DFT results

[RPBE] a single Ir adatom on bare NiAl(110) (remark: the same calculation in r2SCAN+rVV10 missed its lab check on barriers): minimum activation energy for surface diffusion by hopping = 0.609 eV
[PBE0-D3(BJ)] gas-phase reaction Rh(hfac)3 → Rh(hfac)2 + hfac, hfac: hexafluoroacetylacetonato (remark: not checked against measurements): BDE_298 = 295.8 kJ/mol, reaction entropy ΔS_r (298 K, 1 bar) = 248 J/(mol K)
[LDA] AlN with 8.33% cation-site La doping in the layered-hexagonal (h-BN-type) phase, layers held planar, clamped to the wurtzite phase's (0001) plane at +2% biaxial strain, one quasi-random Al44La4N48 cell (remark: not checked against measurements): a = 3.225 angstrom, c-axis lattice constant = 4.481 angstrom
[scalar-relativistic r²SCAN] isolated Ru⁰–Bi⁰ atom pair, lowest electronic state found, positive if the Bi end is positive: μ(R = 1.5 Å) = 1.07 D, μ(R = 1.6 Å) = 0.42 D, μ(R = 1.8 Å) = -0.01 D, μ(R = 2 Å) = -0.10 D, μ(R = 2.2 Å) = -0.26 D, μ(R = 2.4 Å) = -0.54 D
[rev-vdW-DF2//r²SCAN+rVV10] F/NH-terminated a-Si3N4 (4.3 F/nm², 4.3 NH/nm²), etch step (*N)2SiF2 + FNO(g) → (*N)SiF3 + *N(NO) (FNO breaking the Si-N back bond; once the site has reacted with 1 HF), at the Si that starts bonded to F at 1.58, F at 1.58, N at 1.72 and N at 1.74 Å, whose 1.72 Å bond breaks, 1.16 nm² cell (remark: not checked against measurements; its edge-sharing tetrahedra may be unusually reactive; one patch of a glass that a learned potential made; one site of one small amorphous model; the surface is metastable, as it has a lower form): energy of the product state with respect to the non-interacting reactants = -0.96 eV
[r²SCAN+rVV10] α-cristobalite SiO2(101) slab bearing 4.9 single silanols (≡Si-OH) per square nanometer of surface, band of the O-H stretch of weakly hydrogen-bonded OH bonded to Si (the lower in wavenumber of 2 such; one mode per cell) at the reacting site before the step O-HfCl3* + N2H4 → O-HfCl2(NHNH2)* + HCl (earlier: HfCl4 binds at O-H and loses Cl as HCl), 1.6 nm² cell (remark: such values missed their lab check in r2SCAN+rVV10): harm. freq. = 3634 cm-1, harmonic frequency ω of the deuterated analog (D for H) = 2647 cm-1
[harmonic transition-state theory on r²SCAN+rVV10//rev-vdW-DF2] Rh(acac)3* → Rh(acac)2* + acac* on H-precovered Rh(111) (7.6 H/nm²), 1.57 nm² cell, acac: acetylacetonate (remark: the same calculation in rev-vdW-DF2 missed its lab check on clean surfaces' barriers; the energy of spin polarization is rev-vdW-DF2's; any barrier to entering the layer is left out; no saddle, and the path may rise further; the slab's lower magnetic state isn't used; may be too fast, as any rise to the separated fragments isn't counted): log10(reaction probability per collision from the gas) at 300 °C, site blocking by the layer ignored = 0.0
[optB88-vdW//rev-vdW-DF2] SiF2I2 adsorbed on Si-terminated MnP-type RhSi(011) (axes b < a < c) (remark: the same calculation in rev-vdW-DF2 missed its lab check): chemisorption or physisorption energy (negative if bound) = -0.77 eV, formation energy relative to HF(g), SiH4(g), HI(g) and H2(g) = -4.66 eV
[r²SCAN-D4//ωB97X-D3(BJ)] gaseous CuCl2, name: copper dichloride (remark: not checked against measurements): adiabatic ionization energy (rearranged cation) = 11.31 eV
[transition-state theory on r²SCAN+rVV10 with PBEsol's prefactor] one adsorbed Cu atom at a B-type step (triangular microfacet) of Cu(111) with an alternating Cu–Ti step edge (remark: this method missed its lab check on barriers; the slab's magnetism may be an artefact; the added element's arrangement is assumed): periphery-diffusion hopping rate per path along the foot of the step at 25 °C = 1.9 s⁻¹, periphery-diffusion hopping rate per path along the foot of the step at 100 °C = 530 s⁻¹, periphery-diffusion hopping rate per path along the foot of the step at 250 °C = 320000 s⁻¹, periphery-diffusion hopping rate per path along the foot of the step at 400 °C = 1.1e+07 s⁻¹
[rev-vdW-DF2//r²SCAN+rVV10] otherwise H-covered 4H-SiC(0001), reaction SiCl3CH3(g) → SiCl2CH3* + Cl* (dissociative adsorption) at two neighbouring top atoms (bare Si and bare Si), 0.98 nm² cell (remark: not checked against measurements; its electronic state is in doubt): overall reaction energy, from the separated reactants to the product = -2.64 eV
[RPBE] 3-atom Rh cluster on Ru(0001), with a full layer of H in fcc hollows, lowest form found, including any reaction with the surface (remark: the same calculation in r2SCAN+rVV10 missed its lab check; it reacts with the surface, and a lower structure may well be missing): average adatom–adatom binding energy per atom of the cluster, isolated-adatom reference (positive = attractive) = 0.62 eV, E/atom above the bulk metal = 0.83 eV, cohesive energy per atom of the adsorbed cluster, including its bonding to the surface, vs. free atoms (positive = bound) = 4.16 eV